Simulation summary

Calculations on an O atom (bonded to 2 Si at 1.70 to 1.75 Å, 1 Zr at 2.33 Å and 1 Hf at 2.59 Å; 2.3 Å from the defect's centre; 0.2 Å into the amorphous SiO2 from the interface) at an O vacancy (charge 0; 0.4 Å into the orthorhombic Hf0.5Zr0.5O2 from the interface) in a stack of o-Hf₀.₅Zr₀.₅O₂(100)/a-SiO₂ heterostructure with HSE06 ΔSCF (remark: atoms' shifts narrowly missed their lab check; one small model of the interface; the alloy is an ordered stand-in; includes this model's interface dipole) yield a core-level O 1s binding-energy shift (relative to the mean line inside the orthorhombic Hf0.5Zr0.5O2 without the defect) of 2.09 eV.

Calculations on the gas-phase protolysis Si(CH3)2(NH2)2 + NH3 → Si(CH3)(NH2)3 + CH4 with ωB97M-V//ωB97X-D3(BJ) yield a reaction enthalpy at 298 K of -69.6 kJ/mol, a Gibbs energy of reaction at 100 °C and 1 bar of -64.5 kJ/mol, a Gibbs energy of reaction at 200 °C and 1 bar of -63.0 kJ/mol, a Gibbs energy of reaction at 300 °C and 1 bar of -61.6 kJ/mol and a Gibbs energy of reaction at 400 °C and 1 bar of -60.1 kJ/mol.

Calculations on the reaction Ir(EtCp)(chd)(g) + 3/2 O3(g) → Ir(s) + cyclo[C(CHCH3)CHCHCHCH](g) + C6H6(g) + 3/2 O2(g) + 3/2 H2O(g) (chd: 1,3-cyclohexadiene) with RPBE//rev-vdW-DF2 (remark: this method missed its lab check, putting depositions too far uphill) yield an electronic reaction energy of -5.60 eV, a reaction free energy with each gas at 1 bar (200 °C) of -7.63 eV, a reaction free energy with each gas at 1 bar (300 °C) of -8.04 eV and a reaction free energy with each gas at 1 bar (400 °C) of -8.44 eV.

With HSE06 on r²SCAN geometries, we obtain for an O atom (bonded to 1 In and 3 Zn; 3.15 Å from the defect) at an O vacancy (charge +2; the missing O was bonded to 4 Zn; nearest metals Zn at 2.0 Å, Zn at 2.1 Å, Zn at 2.3 Å, Zn at 2.5 Å and Zn at 3.3 Å) in amorphous In-Zn oxide (In:Zn = 1:5) (remark: such values missed their lab check; a learned potential made the glass; includes a lasting rearrangement of the glass) a quadrupole coupling C_Q of ¹⁷O of -1.92 MHz.